{"formula": "AuAgIn4", "sg": "P4/mmm", "case": "neutral Au-on-In antisite, 24-atom cell, from the pure elements", "xc": "HSE", "remark": "doubtful: it includes the strain energy of another functional's geometry", "E_f [eV]": 0.3}
{"formula": "SrAuBi", "sg": "P63/mmc", "case": "neutral Sr-site vacancy, 24-atom supercell, referenced to the pure elements", "xc": "r²SCAN", "E_f [eV]": 3.5}
{"formula": "HfPd6In", "sg": "P4/mmm", "case": "neutral In-on-Pd antisite (next to 4 In and 8 Pd), 32-atom cell, from the pure elements", "xc": "r²SCAN+SOC", "E_f [eV]": 0.0}
{"formula": "Hf3Nb3TiC7", "sg": "Cm", "case": "neutral Hf vacancy (site 1 of 3), 42-atom cell, from the pure elements", "xc": "GGA-PBEsol", "E_f [eV]": 8.1}
{"formula": "K2IrBr6", "sg": "Fm-3m", "case": "neutral K interstitial, 36-atom cell, from the pure elements", "xc": "LDA", "remark": "doubtful: it includes the strain energy of another functional's geometry", "E_f [eV]": -3.2}
{"formula": "V2Ru3In", "sg": "P4/mmm", "case": "neutral antisite In on the vanadium sublattice, 24-atom supercell, referenced to the pure elements", "xc": "MACE-MPA-0 (machine-learned potential)", "E_f [eV]": 1.2}
{"formula": "Sc4BiSe3", "sg": "Pmmm", "case": "neutral H in an interstitial position, 32-atom supercell, referenced to the pure elements", "xc": "GGA-PBEsol", "E_f [eV]": 0.1}
{"formula": "Y2In3Al3N8", "sg": "P-4", "case": "neutral antisite In on the Al sublattice (site 1 of 2), 32-atom supercell, referenced to the pure elements", "xc": "BLYP", "remark": "doubtful: it includes the strain energy of another functional's geometry", "E_f [eV]": 4.0}
{"formula": "TiSi3TaC5", "sg": "P3m1", "case": "neutral C-site vacancy (site 1 of 5), 40-atom supercell, referenced to the pure elements", "xc": "WC", "remark": "doubtful: it includes the strain energy of another functional's geometry", "E_f [eV]": 1.0}
{"formula": "MgLa2Al", "sg": "P4/mmm", "case": "neutral antisite Mg on the Al sublattice, 32-atom supercell, referenced to the pure elements", "xc": "PET-OMat-S (machine-learned potential)", "E_f [eV]": 0.4}
{"formula": "Ag2Cu", "sg": "P4/mmm", "case": "neutral Cu-site vacancy, 24-site supercell, μ_Ag at the Ag-rich limit", "xc": "GGA-PBEsol", "E_f [eV]": 0.9}
{"formula": "Ti3Pd4", "sg": "R-3", "case": "neutral Pd vacancy (8-fold site), 28-atom cell, Ti-rich", "xc": "GGA-PBEsol", "E_f [eV]": 0.6}
{"formula": "La2RuPd", "sg": "Fm-3m", "case": "neutral antisite Ru on the La sublattice, 32-atom supercell, referenced to the pure elements", "xc": "r²SCAN+SOC", "remark": "doubtful", "E_f [eV]": 2.5}
{"formula": "Hf4CuZn3", "sg": "P4/mmm", "case": "neutral antisite Hf on the Zn sublattice (site 2 of 2), 32-atom supercell, referenced to the pure elements", "xc": "MACE-MPA-0 (machine-learned potential)", "E_f [eV]": 1.2}
{"formula": "YRh6Si4", "sg": "P-6m2", "case": "neutral Si-site vacancy (9-fold site), 33-atom supercell, referenced to the pure elements", "xc": "AM05", "remark": "doubtful: it includes the strain energy of another functional's geometry", "E_f [eV]": 5.1}
{"formula": "Mg6ZnIn2", "sg": "P-62m", "case": "neutral Mg-site vacancy (12-fold site), 27-atom supercell, referenced to the pure elements", "xc": "TM", "remark": "doubtful: it includes the strain energy of another functional's geometry", "E_f [eV]": 1.1}
{"formula": "AuGa2Se4", "sg": "P-42m", "case": "neutral Se-site vacancy, 28-atom supercell, referenced to the pure elements", "xc": "PET-MAD-S 1.6 (machine-learned potential)", "E_f [eV]": 1.3}
{"formula": "Cs2GeSe4", "sg": "P-1", "case": "neutral Cs vacancy (site 2 of 2), 28-atom cell, from the pure elements", "xc": "HSE", "remark": "doubtful: it includes the strain energy of another functional's geometry", "E_f [eV]": 3.9}
{"formula": "In2Ga3AlAs6", "sg": "Pmm2", "case": "neutral antisite In on the Ga sublattice (site 2 of 2), 48-atom supercell, referenced to the pure elements", "xc": "r²SCAN+rVV10", "remark": "doubtful: it includes the strain energy of another functional's geometry", "E_f [eV]": 0.1}
{"formula": "Pt2Pd4GeSi2", "sg": "P1", "case": "neutral Si-site vacancy (site 2 of 2), 27-atom supercell, referenced to the pure elements", "xc": "PET-OMat-S (machine-learned potential)", "E_f [eV]": 2.5}
{"formula": "Pb8S4Se3Te", "sg": "P-1", "case": "neutral S vacancy (site 2 of 2), 32-atom cell, from the pure elements", "xc": "PET-OMat-S (machine-learned potential)", "E_f [eV]": 2.1}
{"formula": "Sc10Ga3Bi3", "sg": "P-62m", "case": "neutral Bi vacancy, 32-atom cell, from the pure elements", "xc": "HSE", "remark": "doubtful: it includes the strain energy of another functional's geometry", "E_f [eV]": 3.2}
{"formula": "MgTi2Sn", "sg": "P4/mmm", "case": "neutral antisite Ti on the Sn sublattice, 32-atom supercell, referenced to the pure elements", "xc": "r²SCAN+SOC", "E_f [eV]": 1.8}
{"formula": "Pt3PdSe8", "case": "neutral Se vacancy (next to 1 Pd and 2 Pt) in a sheet, 48-atom cell, from the pure elements", "xc": "HSE", "E_f [eV]": 1.8}